Simulation summary

At the r2SCAN on r2SCAN+rVV10 geometries level, a surface O atom (bonded to 3 Al; accepting an H bond from O; 2.3 Å below the adsorbate-free surface's top heavy atom) beside intact adsorbed acetic acid on hydroxylated α-Al2O3(0001), with 5.1 terminal OH and 5.1 bridging OH per nm² (coverage 0.73 per nm²) (remark: a bond of the surface opens) shows an atoms-in-molecules (AIM) charge on O in the ground state of -1.63 e and a QTAIM charge of O in the presence of the core hole, including the hole's charge of -0.94 e.

According to r2SCAN on r2SCAN+rVV10 geometries, an O atom (bonded to C, and to Hf of the surface) of intact adsorbed CO on clean monoclinic HfO2(001) surface (adsorbed at an areal density of 0.95/nm²) (remark: the surface is metastable, as it has a lower form; a bond of the surface opens) has an atoms-in-molecules (AIM) charge on O in the ground state of -1.27 e, a QTAIM charge of O in the presence of the core hole, including the hole's charge of -0.73 e and a number of electrons gained by the adsorbate on core-hole formation from Bader analysis, which overestimates the charge transfer of 0.44.

According to r2SCAN on r2SCAN+rVV10 geometries, an O atom (in GeH3O3; bonded to O and Ge) of the adsorbed product of the step O-GeH3* + O3 → O-GeH2(OOOH)* (earlier: Ge2H6 binds at O-H and loses GeH3 as GeH4; GeH3 = germyl) on α-cristobalite SiO2(101) surface with 4.9 single silanol groups per nm² (adsorbed at an areal density of 0.61/nm²) (remark: the product may have lower forms) has an atoms-in-molecules (AIM) charge on O in the ground state of -0.61 e, a QTAIM charge of O in the presence of the core hole, including the hole's charge of -0.34 e and a number of electrons gained by the adsorbate on core-hole formation from Bader analysis, which overestimates the charge transfer of 0.13.

At the r2SCAN on r2SCAN+rVV10 geometries level, a surface O atom (bonded to 2 Zr, and to Al of the adsorbate; accepting an H bond from O; 0.2 Å below the adsorbate-free surface's top heavy atom) beside the adsorbed product of the step O-H* + AlEt3 → O-AlEt2* + C2H6 on hydroxylated m-ZrO2(001) at a bridging OH coverage of 7.5 nm⁻² (adsorbed at an areal density of 0.93/nm²) (remark: the product may have lower forms) shows an atoms-in-molecules (AIM) charge on O in the ground state of -1.41 e and a QTAIM charge of O in the presence of the core hole, including the hole's charge of -0.85 e.